Computed values

Q: What does r²SCAN+rVV10 give for HfSnPtSe3S3 (P1, no. 1)?
A: The mean separation ⟨d⟩ between selenium and its 3 closest neighbors is 2.637 angstrom.

Q: What does r²SCAN+D3(BJ) give for SiGeBi2Se6 (P31m, no. 157)?
A: The calculated Eg is 0.93 eV.

Task: estimate the OFR2 result for LiCuAl2Se4 (I-42m, no. 121).
Answer: cell volume per atom 21.7 Å³/atom

Task: estimate the r2SCAN result for Hf4Al (I4/m, no. 87).
Answer: N(E) within ~0.2 eV of EF 1.106 states/eV per atom, orientationally averaged unscreened plasma frequency 3.371 eV, unscreened plasma energy in the basal plane 3.460 eV, c-axis Drude plasma frequency 3.185 eV, direction-averaged ρλ 12.49 10⁻¹⁶ Ω m² and basal-plane ρλ 11.97 10⁻¹⁶ Ω m²

Task: estimate the r2SCAN result for LiBiOSe (P4/nmm, no. 129) (-1.5% biaxial strain in the (001) plane).
Answer: strain component in the direction normal to (001) 1.294 %

Q: What does r2SCAN give for Al5N3P2 (R-3m)?
A: The N(E) within ~0.2 eV of EF is 0.162 states/eV per atom.

Q: What does HSE06 give for Sc2Cu2S2TeSe (Cm, no. 8)?
A: The calculated Eg is 1.19 eV.

Q: What does HSE06 give for VGe2 (I4/mmm)?
A: The N(E) within ~0.2 eV of EF is 0.327 states/eV per atom and the mean magnitude of the group velocity on the Fermi surface is 6.344 10⁵ m/s.

Q: What does PBEsol give for ZnPd2In (P4/mmm, no. 123)?
A: The K0 is 151 GPa.

Q: What does SCAN+rVV10 give for Sc4S3O4 (Amm2, no. 38)?
A: The formation enthalpy is -3.10 eV atom⁻¹.

Q: What does r2SCAN give for Sc6SiGe2Se3 (C2/m)?
A: The ρ is 4.522 g/cm3, the ⟨dNN⟩ is 2.721 angstrom, the length of lattice vector a is 6.696 angstrom, the lattice parameter b is 11.59 angstrom, the cell length c is 6.810 angstrom and the cell angle beta (conventional cell) is 109.1 degrees.

Q: What does LDA give for HfSnPtSe6 (R3, no. 146) (+2.4% biaxial strain in the (0001) plane, other dimensions held)?
A: The calculated minimum direct band gap is 0.806 eV.

Task: estimate the GAM result for Ag2CuAsSe4 (I-4, no. 82).
Answer: cell volume per atom 26.9 Å³/atom

Q: What does PBEsol give for CsBeBr3 (Cmc21)?
A: The calculated Eg is 4.56 eV.

Task: estimate the r2SCAN result for Ca3Ag2Ga (P4/mmm).
Answer: length of lattice vector a 3.616 angstrom, cell length c 11.37 angstrom, ρ 4.534 g/cm3 and ⟨dNN⟩ 3.178 angstrom

Task: estimate the r²SCAN+rVV10 result for Ru4RhAl5 (P4/mmm, no. 123).
Answer: cell volume per atom 13.2 Å³/atom